Formula & Space group & System & Functional & Remark & Result \\
\hline
Ga$_3$HgPd$_2$Rh$_2$ & P4/mmm, no. 123 & - & r2SCAN meta-GGA & - & weighted surface energy γ̄ (Wulff shape) 1.10 J m-2; fraction of the Wulff shape covered by the predominant {hkl} family 34 %; Wulff shape flatness 1.22; elongation of the equilibrium morphology 1; sphericity of the Wulff shape 0.94; energy of formation for a particle 5 nanometres in size -0.455 eV atom⁻¹ \\
Ni$_2$NbTa$_3$ & Fmm2, no. 42 & (011) slab, spin-paired calculation & r2SCAN meta-GGA & - & surface energy 2.92 J m-2 \\
Mg$_3$B$_2$N$_4$ & I2$_1$3, no. 199 & Zn-for-Mg substitution (ZnMg) & the study of a defect (r²SCAN, against HSE06's band edges, with one trapped carrier's self-interaction removed) & - & energy of formation of the defect with the Fermi energy at the gap centre, in the growth limit that favours it 1.14 eV \\
Ac2Mo3O12 & C2/c & - & r2SCAN meta-GGA & - & G-modulus 27 GPa; modulus of elasticity 69 GPa \\
NaThMg2P2N & P4/nmm & - & HSE06 hybrid DFT & - & theoretical smallest valence-to-conduction band separation at the same k-point 2.15 eV \\
Rb2Li2SeS & P4mm & (001) surface & HSE06, as a correction to r²SCAN+rVV10 & - & ionization potential from the HSE06 hybrid functional 2.87 eV; HSE06 electron affinity -0.74 eV \\
inverse trirutile WCr$_2$O$_6$ & - & - & HSE06 hybrid DFT & - & magnetization M 0.00 μB/atom \\
chromic arsenate & Cmcm, no. 63 & - & r2SCAN meta-GGA & - & mass density 4.77 g cm⁻³; formation energy with respect to competing phases 21 meV per atom; cohesive energy 4.72 eV atom⁻¹ \\
Ca$_2$YMg$_2$Ge$_2$O$_{12}$As & I4$_1$/acd, no. 142 & - & r2SCAN meta-GGA & - & formation energy per atom -2.68 eV atom⁻¹ \\
Al$_3$Mn$_2$ & I4/mmm, no. 139 & (001) slab, slab: large & r2SCAN meta-GGA & - & adsorption energy E$_{ads}$ of H at the r2SCAN level -0.32 eV; adsorption energy E$_{ads}$ of N at the r2SCAN level -1.34 eV; r2SCAN adsorption energy of H relative to that of N 1.02 eV \\
CuAu-ordered CuGaS2 & P-4m2 & (001) surface & r²SCAN+rVV10 & - & surface energy 0.66 J m-2 \\
RhCaAs & Pnma, no. 62 & - & r2SCAN meta-GGA & - & formation energy per atom -0.98 eV atom⁻¹ \\
Sr$_2$Cs$_3$F$_7$ & I4/mmm, no. 139 & - & r²SCAN+rVV10 & - & mass density 4.36 g cm⁻³; cohesive energy 4.61 eV atom⁻¹ \\
Al$_2$In$_2$PtPd$_7$ & Pm, no. 6 & (101) slab & r2SCAN meta-GGA & - & surface energy 1.47 J m-2 \\
CaAu2Te2 & P-3m1 & - & r²SCAN+rVV10 & - & mass density 8.13 g cm⁻³; cohesive energy 3.61 eV atom⁻¹; N(E$_F$) 0.026 per eV per atom \\
RhNb2O6 & P42/mnm & - & r2SCAN meta-GGA & - & formation energy per atom -2.33 eV atom⁻¹ \\
Pd$_6$Sr$_2$Si & R$\bar{3}$m, no. 166 & - & r2SCAN meta-GGA & - & formation energy per atom -0.71 eV atom⁻¹ \\
Ga$_3$CuNi$_2$Y$_6$Lu$_6$Ge$_6$ & P2$_1$/m, no. 11 & - & DFT (PBEsol) & - & bulk elastic modulus 84 GPa \\
Ir$_{29}$W$_3$ & Pm$\bar{3}$m, no. 221 & spin-paired calculation & r2SCAN meta-GGA & - & formation energy per atom -0.11 eV atom⁻¹ \\
Ga$_5$CoO$_9$ & P$\bar{3}$, no. 147 & - & HSE06 hybrid DFT & - & theoretical energy band gap 4.37 eV \\
PdNiSi & P4/nmm, no. 129 & - & r2SCAN meta-GGA & - & G-modulus 76 GPa; modulus of elasticity 203 GPa \\
CuPt$_6$Ni$_2$Ti$_3$ & P4/mmm, no. 123 & - & r2SCAN meta-GGA & the magnetic order is undecided & maximum atomic magnetic moment μ$_{max}$ 0.23 Bohr magnetons; magnetic polarization J 0.04 T; magnitude of the spin polarisation of the Fermi-level density of states 53 %; energy of the lowest non-ferromagnetic order relative to the ferromagnetic state 1 meV per magnetic atom \\
Be$_2$TeSe & I$\bar{4}$2d, no. 122 & - & r2SCAN meta-GGA & - & V/N 19.8 Å3/atom \\
alamosite (lead(II) metasilicate) & - & N-for-O substitution (NO) & the study of a defect (r²SCAN, against HSE06's band edges) & - & energy of formation of the defect with the Fermi energy at the gap centre, in the growth limit that favours it 2.69 eV \\